the reaction TiCpCl3* → Ti(cyclo[CCHCHCHCH])Cl3* + H* on Si-terminated TiSi(210) (axes b < c < a) by harmonic transition-state theory on r2SCAN+rVV10//rev-vdW-DF2 (remark: the same calculation in rev-vdW-DF2 missed its lab check on barriers; the barrier may be too low, as DFT didn't follow the whole path) => lg(k_fwd/s⁻¹) at 200 °C 2.5, lg(k_fwd/s⁻¹) at 300 °C 4.3, lg(k_fwd/s⁻¹) at 400 °C 5.6, log10 of the reaction probability per incident gas molecule at 300 °C 0.0
Si (Fd-3m), slip by 1/6[11-2] on (111), in the glide set by LDA on r2SCAN geometries (remark: not checked against measurements) => unstable SFE with out-of-plane relaxation only 1776 mJ/m², GSFE at full slip (normal relaxation only) 36.2 mJ/m²